First-principles data

[PBEsol] Y₃Au₂Al (P4/mmm): elastic constant C33 = 113.7 GPa, elastic constant C44 = 41.91 GPa, Poisson's ratio (Hill average) = 0.318, longitudinal speed of sound in a polycrystal = 3.944 km/s, transverse speed of sound in a polycrystal = 2.036 km/s, elastic Debye temperature = 240.2 K
[PET-MAD-S 1.6 (machine-learned potential)] ordered Ga₀.₂Al₀.₈P₀.₂As₀.₈ (Imm2): elastic Debye temperature = 388.6 K
[HSEsol] Sc₂InN₃ (Pmmn): computed band gap = 2.0 eV
[r2SCAN] Cd3Hg2S4Te (Imm2), (100) surface, 8.5 Å film: surface energy = 0.3 J/m²
[PET-OMat-S+D3(BJ) (machine-learned potential)] LiSrBi (Pnma), Ca on the Sr site (Ca_Sr), substituted fraction x = 1/8: substitution energy = 0.1 eV
[r2SCAN+rVV10+SOC] Zr₈Al₂C₃N₃ (P3̄m1), neutral N vacancy (V_N) (site 1 of 2), 48-atom simulation cell, with respect to the elemental phases (remark: doubtful: it includes the strain energy of another functional's geometry): formation energy = 3.8 eV
[r2SCAN] In₄Al₃Sb₇ (Cm), neutral O interstitial defect (Oᵢ), supercell size: 42 atoms: computed widest gap near the Fermi level = 0.347 eV, computed gap between filled and empty levels = 0.347 eV
[PBEsol] Co₃Ni₂AgAl₁₅ (Cm): density = 4.494 g/cm³, mean distance to the nearest neighbour = 2.512 Å, lattice constant a = 4.890 Å, lattice constant b = 8.470 Å, lattice constant c = 14.49 Å, β of the conventional cell = 96.53 °
[BLYP] ThSi2-type yttrium disilicide (I4₁/amd), Cd on the Y site (Cd_Y), substituted fraction x = 1/18 (remark: doubtful: it includes the strain energy of another functional's geometry): substitution energy = 3.2 eV
[PBEsol] ordered Ba₀.₅Sr₀.₅ (I4₁/amd), (1 1 0) surface, 10.1 Å thick layer: work function = 2.5 eV
[PBEsol] MgCd₂Zn₄S₇ (Cm): computed widest gap near the Fermi level = 1.758 eV, computed gap between filled and empty levels = 1.758 eV
[PBEsol] BaIrNiAs₂ (I4̄m2), (1 0 0) surface, 4.0 Å thick layer: surface energy = 0.9 J/m²
[HSE06] Sc₅Sb₃S (P6₃/mcm), In on the Sc site (In_Sc) (8-fold site), doped with 3.33% indium: density of states within about 0.4 eV of the Fermi level = 0.513 states/eV per atom
[HSE06] La₂Rh₂Au (P4/mbm), neutral native La interstitial (Laᵢ), supercell size: 30 atoms: density of states within about 0.4 eV of the Fermi level = 0.484 states/eV per atom
[r2SCAN] Hf₂Ti₃Al₂C₃ (R3m), N on the C site (N_C) (next to 6 Hf), substituted fraction x = 1/12: lattice constant a = 3.157 Å, lattice constant c = 49.34 Å, mean distance from the doped site to its 6 nearest neighbours = 2.239 Å, change in volume per atom = -0.574 %
[MACE-MPA-0 (machine-learned potential)] WVO₄ (Pbcn), (0 1 0) surface, 11.0 Å thick layer (remark: not the ground state): surface energy = 1.3 J/m²
[r2SCAN] Ag₃PSe₄ (Pmn2₁), (1 0 0) surface, 11.8 Å thick layer: electron affinity = 4.1 eV
[r2SCAN] La₂C₂N₄O (C2/c), Ca on the La site (Ca_La), substituted fraction x = 1/8: substitution energy = 3.4 eV
[HSE06] FeCo₃Pd₂ (P3m1), (112̄0) surface, 3.9 Å thick layer (remark: doubtful: it includes the strain energy of another functional's geometry): surface energy = 1.6 J/m²
[PBEsol] KCaCl3 (Cmcm), neutral Cl vacancy (site 1 of 2), 30-atom cell, from the pure elements: formation energy = 4.5 eV
[TASK] BaSrMgPd (R3m), (11-20) surface, 11.4 Å film: work function = 2.3 eV
[PET-OMAD-S+D3(BJ) (machine-learned potential)] Sc3In2AlN6 (P2/m), Si substituting for In, 1 in 4: substitution energy = -1.6 eV
[r2SCAN+D3(BJ)-ATM] enargite-type copper(I) tetrathiophosphate, Sb on the S site (Sb_S) (site 1 of 3), substituted fraction x = 1/16: net spin moment of the cell = 1 μB, largest spin moment on one atom = 0.180 μB
[GAM] Fe₂PtPd (P4/mmm), (1 1 0) surface, 9.5 Å thick layer: magnetic moment = 1.8 μB per atom